Calculated properties

Crystal	Case	Theory	Remark	Result
β-Si3N4(0001) with 6.0 NH2 and 6.0 NH per nm²	reaction N-Hf(NH2)2(NMe2)* + NH3 → N-Hf(NH2)3* + HNMe2 (co-reactant's ligand exchange; following N-H* + Hf(NMe2)4 → N-Hf(NMe2)3* + HNMe2 and then N-Hf(NMe2)3* + NH3 → N-Hf(NH2)(NMe2)2* + HNMe2 and then N-Hf(NH2)(NMe2)2* + NH3 → N-Hf(NH2)2(NMe2)* + HNMe2; the grafted Hf is bonded to one N, one NH and one NH2 of the surface), 1.50 nm² cell	r²SCAN+rVV10	-	H-N distance at the transition state (a bond that the reaction forms) 1.32 Å; Hf-N distance at the transition state (a bond that the reaction forms) 2.26 Å; N-H distance at the transition state (a bond that the reaction breaks) 1.28 Å; Hf-N distance at the transition state (a bond that the reaction breaks) 2.28 Å; lower bound on the transition state's imaginary frequency 1227 cm-1
amorphous In-Ga-Zn-O (In:Ga:Zn = 1:1:2)	In atom (with a share of the trapped electrons; neighbours O at 2.16, 2.19, 2.30, 2.56 and 2.57 Å; nearest metal Zn at 2.77 Å; 2.01 Å from the defect) at an O vacancy (charge 0; the missing O was bonded to 2 In and 2 Zn; nearest metals Zn at 1.7 Å, In at 2.0 Å, In at 2.1 Å, Zn at 2.4 Å and In at 3.2 Å)	LAK ΔSCF on r²SCAN geometries	not checked against measurements; a learned potential made the glass	core-level In 3d binding-energy shift (relative to its element's mean in the defect-free film) -0.16 eV